Computed values

We ran HSE06 on nitrogen on the carbon site in Si₇C (I4̄2m) (sublattice concentration 1/8) (remark: doubtful: it includes the strain energy of another functional's geometry) and found that its substitution energy is 0.16 eV.

We ran r2SCAN on bromine on the sulfur site (5-fold site) in AgLaBaS₃ (Cmcm) (sublattice concentration 1/18) and found that its substitution energy is 0.81 eV.

When a neutral P-on-Pt antisite in Y8Pt3PSe4 (R-3m) (32-atom cell) is calculated with PBEsol, the mean outward shift of the defect site's first shell of neighbours is -0.026 Å and the largest shift of a host atom is 0.041 Å.

We ran PBEsol on Hf substituting for In in rock-salt InSe (Fm-3m) (1 in 16) and found that its density of states within about 0.4 eV of the Fermi level is 0.425 states/eV per atom.

When SnZn₃Ca₄ (R3̄m) is calculated with HSE06, the calculated band gap is 0.00 eV.

When Au substituting for Pd in L12 PdCu3 (Pm-3m) (1 in 8) is calculated with optB88-vdW (remark: doubtful: it includes the strain energy of another functional's geometry), the substitution energy is 0.13 eV.

When Hf8MoW3Pb4 (I4/mmm) is calculated with PET-OMat-S (machine-learned potential) (remark: doubtful: it relaxed to a cell whose proportions differ from the given one's by over 8%), the bulk modulus is 90 GPa.

We ran r2SCAN on Ni substituting for Cu in LaCuZnGa2 (I-4m2) (1 in 5) and found that its lattice constant a is 4.296 Å, its lattice constant c is 10.21 Å, its mean distance from the doped site to its 4 nearest neighbours is 2.445 Å and its change in volume per atom is -0.463 %.